Crystal; Space group; Case; Method; Remark; Result
Li₃MgSiN₃; Pbca, no. 61; -; DFT (r2SCAN); -; volume 9.7 Å³ per atom
CaBiAlTiO₆; R3, no. 146; start: r²SCAN; G₀W₀@r²SCAN; -; "least direct gap by G0W0 from r2SCAN 5.19 eV; excess of the least direct gap over the band gap by G0W0 from r2SCAN 0.38 eV"
TiSi₁₇N₂₄; Pm, no. 6; (1 0 -1) slab; DFT (r2SCAN); may be polar; surface energy 2.52 J/m²
ordered Hf₅Ta₀.₅Nb₀.₅Si₁₀As₂; P-1, no. 2; -; DFT (r2SCAN); -; volume 16.4 Å³ per atom
Zr₃Au₄Sn₄; P-43m, no. 215; -; DFT (r2SCAN); -; "density 9.55 g/cm³; energy above competing phases 20 meV/atom; cohesive energy 4.48 eV/atom"
Zr₆O; P-31m, no. 162; -; DFT (r2SCAN); -; volume 20.5 Å³ per atom
RbMgBi; P4/nmm, no. 129; -; r²SCAN+rVV10; -; net magnetic moment 0.00 μB per atom
Mn₃MoO₆; R-3, no. 148; -; r²SCAN+U; -; "shear modulus 50 GPa; Young's modulus 134 GPa"